First-principles data

Within DFT-r2SCAN, KBiGe2O6 (I-42m) (on the lattice of KBiHf2O6) is found to have a mean nearest-neighbor separation of 2.180 Å and an average Ge-site bond length (6 nearest neighbors) of 2.062 Å.

Within DFT-PBE, 3C-silicon carbide is found to have a Voigt–Reuss–Hill shear modulus of 184.8 GPa, a polycrystalline Young's modulus (Hill) of 429.9 GPa, an elastic modulus C11 of 382.2 GPa, an elastic modulus C12 of 127.9 GPa and an elastic modulus C44 of 237.4 GPa. Experimentally, it has a shear modulus of 186 GPa (β), a Young's modulus of 480 GPa (β, single crystal, whisker), a C11 of 390 GPa (cubic), a C12 of 142 GPa (cubic) and a C44 of 256 GPa (β, single crystal, 298 K).

InBPAs (Pmm2) was studied in PET-OMat-S (machine-learned potential), where its θD from elastic constants equals 281.5 K.

monoclinic RuPdGe2 (P2_1) (biaxially strained by -1.2% in the (001) plane) was studied in DFT-PBE, where its strain energy equals 2.142 meV per atom and its average in-plane normal stress (+ tensile, − compressive) equals -1.894 GPa.

Within HSE06@PBE, monoclinic AgGaSeTe (Cc) ((001)-plane biaxial strain: +2.4%, cell clamped out of plane) is found to have a calculated E_gap of 0.97 eV.

WMoS3Se (P3m1) (+3% uniaxial strain along [1-100]) was studied in PBE+D3(BJ), where its volume per atom equals 18.3 Å³/atom.

Within DFT-PBE, Sn2Ge2SeTe3 (Cm) (-3% uniaxial strain along [001], other dimensions held) is found to have a mean nearest-neighbor separation of 2.884 Å, a distance from germanium to the closest atom in its first coordination shell of 2.858 Å and a longest Ge–X distance (X = first-shell neighbor) of 3.280 Å.

Within PBE+D4, tetragonal In2BAlN4 (I-4) (biaxially strained by +1% in the (001) plane) is found to have a volume per atom of 11.3 Å³/atom.

Within DFT-HSE06, cubic calcium zirconate is found to have a calculated E_gap of 4.83 eV.

Within DFT-PBE, hexagonal vanadium nitride (P6_3mc) (biaxially strained by +0.5% in the (0001) plane) is found to have a cell parameter a of 3.021 Å, a unit cell dimension c of 5.450 Å, a density of 5.008 g cm⁻³, a mean nearest-neighbor separation of 1.867 Å, a distance from vanadium to the closest atom in its first coordination shell of 1.867 Å and a longest V–X distance (X = first-shell neighbor) of 1.944 Å. Experiment gives unstrained VN (rock-salt (B1), Fm-3m) a density of 6.13 g/cm³ (theoretical density from lattice constant).

Within PBE+D3(BJ), WMoSSe3 (P3m1) (+1.5% biaxial strain in the (0001) plane) is found to have a calculated lowest direct bandgap of 1.119 eV.

hexagonal ordered Ge0.75Si0.25 (P-6m2) was studied in DFT-PBEsol, where its volume per atom equals 22.2 Å³/atom.

lithium niobate-type TiFeO3 (biaxially strained by +2.25% in the (0001) plane) was studied in DFT (LDA) (remark: doubtful), where its near-Fermi-level density of states (DOS, window half-width ≈ 0.2 eV) equals 0.447 states/eV per atom and its spin polarization around the Fermi energy equals -99.99 %.

Within PBE+U, monoclinic Co2Al6B4O17 (Cm) is found to have a volume per atom of 11.4 Å³/atom.

Within DFT-r2SCAN, trigonal In4PAsSb2 (P3m1) is found to have a cell parameter a of 4.433 Å, a unit cell dimension c of 14.61 Å, a density of 5.400 g cm⁻³, a mean nearest-neighbor separation of 2.684 Å, a distance from indium to the closest atom in its first coordination shell of 2.567 Å and a longest In–X distance (X = first-shell neighbor) of 2.843 Å.

Within AM05, trigonal MgCdSSe (P3m1) (biaxially strained by -1.6% in the (10-10) plane) is found to have a calculated lowest direct bandgap of 1.546 eV.